Simulation summary

At the r2SCAN level, AuPt₂Sr₃ [Cmmm] shows a density of electronic states at εF of 0.34 per eV per atom.
According to r2SCAN, Cu₂RuY₈ [C2/m] has a density of electronic states at εF of 0.64 per eV per atom.
According to r2SCAN, BaNi₂P₂ [I4/mmm] has a density of electronic states at εF of 0.66 per eV per atom.
According to r2SCAN, CuNbPdRh [I4̄m2] has a density of electronic states at εF of 0.44 per eV per atom.
At the r2SCAN level, PtSn₄ [P4/nbm] shows a density of electronic states at εF of 0.45 per eV per atom.
At the r2SCAN level, TiFeRuIr [F-43m] shows a density of electronic states at εF of 0.22 per eV per atom.
According to r2SCAN, Cu₂LiSe₂ [P3̄m1] has a density of electronic states at εF of 0.65 per eV per atom.
At the r²SCAN+rVV10 level, IrLaSb [I4₁md] shows a density of electronic states at εF of 0.45 per eV per atom.
At the r2SCAN level, Au4Ge2Bi3 [P-1] shows a density of electronic states at εF of 0.38 per eV per atom.
According to r2SCAN, CaPdP [P-6m2] has a density of electronic states at εF of 0.47 per eV per atom.
According to r2SCAN, Al₄Au₂Zr₃ [C2/m] has a density of electronic states at εF of 0.45 per eV per atom.
At the r2SCAN level, WCo3 [I4/mmm] shows a density of electronic states at εF of 0.57 per eV per atom.
According to r²SCAN+rVV10, AsBiSn [C2/m] has a density of electronic states at εF of 0.48 per eV per atom.
According to r²SCAN+rVV10, La₄P₅Y [I4/m] has a density of electronic states at εF of 0.027 per eV per atom.
According to r2SCAN, InLu₂Pd₂ [P4/mbm] has a density of electronic states at εF of 0.45 per eV per atom.
At the r2SCAN level, LaAu4Zn2Al [R-3m] shows a density of electronic states at εF of 0.32 per eV per atom.
According to r2SCAN, La₃Rh₂Y₂ [C2/m] has a density of electronic states at εF of 0.89 per eV per atom.
According to r2SCAN, AgRh₃Sb₄Sr₂ [P4̄m2] has a density of electronic states at εF of 0.50 per eV per atom.
According to r2SCAN, Mg₈RhSn₂ [Immm] has a density of electronic states at εF of 0.33 per eV per atom.
At the r2SCAN level, AlB₂Ni₈ [C2/m] shows a density of electronic states at εF of 0.59 per eV per atom.
At the r2SCAN level, CoCu₃Ga₆ [P3m1] shows a density of electronic states at εF of 0.22 per eV per atom.
At the r2SCAN level, Ge₆Np₄Ru₇ [Im3̄m] shows a density of electronic states at εF of 0.50 per eV per atom.
According to r2SCAN, Al₃Ca₃Pd [C2/m] has a density of electronic states at εF of 0.54 per eV per atom.
According to r2SCAN, Cu₄Sn₄Tm₃ [Immm] has a density of electronic states at εF of 0.19 per eV per atom.